- DyMoO<sub>3</sub> (dysprosium molybdenum oxide) [Pnma]: r2SCAN+U shear elastic modulus 72 GPa, Young's modulus (Y) 191 GPa
- KBaSnNb<sub>3</sub>O<sub>9</sub> [P3m1]: DFT-r2SCAN shear elastic modulus 88 GPa, Young's modulus (Y) 226 GPa
- barium tritelluride (BaTe<sub>3</sub>) [P-42<sub>1</sub>m]: DFT-r2SCAN shear elastic modulus 17 GPa, Young's modulus (Y) 42 GPa
- Sc<sub>20</sub>Zr<sub>7</sub>N<sub>26</sub> (scandium zirconium nitride) [R-3m]: DFT-r2SCAN shear elastic modulus 166 GPa, Young's modulus (Y) 396 GPa
- silicon monotelluride (SiTe) [R3m]: r2SCAN+rVV10 shear elastic modulus 39 GPa, Young's modulus (Y) 89 GPa
- palladium cobaltate delafossite: DFT-r2SCAN shear elastic modulus 97 GPa, Young's modulus (Y) 255 GPa
- Cs2BaPbF6 [P21/c]: r2SCAN+rVV10 shear elastic modulus 10.9 GPa, Young's modulus (Y) 30.1 GPa
- ZnAl2GeSb4 [Pmn21]: r2SCAN+rVV10 shear elastic modulus 32 GPa, Young's modulus (Y) 80 GPa
- LiNi<sub>2</sub>Be intermetallic [Fm-3m]: DFT-PBEsol shear elastic modulus 79 GPa, Young's modulus (Y) 200 GPa
- Ta<sub>2</sub>W<sub>3</sub>Ge<sub>2</sub>Si<sub>8</sub> [P4/nmm]: r2SCAN+rVV10 shear elastic modulus 182 GPa, Young's modulus (Y) 425 GPa
- LaBiMgSiO6 [P21]: DFT-r2SCAN shear elastic modulus 88 GPa, Young's modulus (Y) 219 GPa
- rocksaline MgMoN<sub>2</sub>: DFT-r2SCAN shear elastic modulus 202 GPa, Young's modulus (Y) 483 GPa
- BaIn<sub>4</sub>Te<sub>7</sub> (barium indium telluride) [P4/mbm]: r2SCAN+rVV10 shear elastic modulus 19 GPa, Young's modulus (Y) 46 GPa
- lithium nickel phosphate (LiNiPO<sub>4</sub>) [Cmcm]: r2SCAN+U shear elastic modulus 72 GPa, Young's modulus (Y) 183 GPa
- hafnium dichloride (HfCl<sub>2</sub>) [P6<sub>3</sub>/mmc]: r2SCAN+rVV10 shear elastic modulus 26 GPa, Young's modulus (Y) 65 GPa
- ScTi<sub>2</sub> intermetallic [P6/mmm]: DFT-r2SCAN shear elastic modulus 53 GPa, Young's modulus (Y) 130 GPa
- PtHgSb (platinum mercury antimonide) [F-43m]: r2SCAN+rVV10 shear elastic modulus 17 GPa, Young's modulus (Y) 47 GPa
- BaAgCuSiTe<sub>4</sub> [I-4]: DFT-r2SCAN shear elastic modulus 11 GPa, Young's modulus (Y) 29 GPa
- ErHgGa intermetallic [P6<sub>3</sub>mc]: DFT-r2SCAN shear elastic modulus 53 GPa, Young's modulus (Y) 132 GPa
- KNaCu<sub>6</sub>S<sub>4</sub> (potassium sodium copper sulfide) [R-3m]: r2SCAN+rVV10 shear elastic modulus 14 GPa, Young's modulus (Y) 35 GPa
- Fe<sub>4</sub>O<sub>3</sub>F<sub>5</sub> [Cmcm]: r2SCAN+U shear elastic modulus 58 GPa, Young's modulus (Y) 155 GPa
- SrCa<sub>3</sub>Sn<sub>4</sub>O<sub>12</sub> (strontium calcium tin oxide) [Pm]: DFT-r2SCAN shear elastic modulus 88 GPa, Young's modulus (Y) 223 GPa
- HgGa2O4 [Fd-3m]: DFT-r2SCAN shear elastic modulus 50 GPa, Young's modulus (Y) 137 GPa
- K3Fe2O4 [Fdd2]: r2SCAN+U shear elastic modulus 33 GPa, Young's modulus (Y) 85 GPa
- Ir<sub>3</sub>Ga<sub>3</sub>P<sub>4</sub> (iridium gallium phosphide) [Im-3m]: DFT-r2SCAN shear elastic modulus 99 GPa, Young's modulus (Y) 251 GPa
- Zr3Ta2Sn3 [P63/mcm]: DFT-r2SCAN shear elastic modulus 25 GPa, Young's modulus (Y) 71 GPa
- La4IrO7 [C2/m]: DFT-r2SCAN shear elastic modulus 53 GPa, Young's modulus (Y) 139 GPa
- InAl<sub>4</sub>Sb<sub>5</sub> (indium aluminum antimonide) [I-4]: r2SCAN+rVV10 shear elastic modulus 30 GPa, Young's modulus (Y) 76 GPa
- Li<sub>2</sub>Rh intermetallic [P6/mmm]: DFT-r2SCAN shear elastic modulus 29 GPa, Young's modulus (Y) 76 GPa
- Ag<sub>3</sub>Cd<sub>2</sub>In intermetallic [P2/c]: DFT-r2SCAN shear elastic modulus 27 GPa, Young's modulus (Y) 73 GPa
- Sc5Ti3N8 [R-3m]: DFT-r2SCAN shear elastic modulus 187 GPa, Young's modulus (Y) 447 GPa
- Th<sub>4</sub>C<sub>3</sub> (thorium carbide) [Pm-3m]: DFT-PBEsol shear elastic modulus 62 GPa, Young's modulus (Y) 158 GPa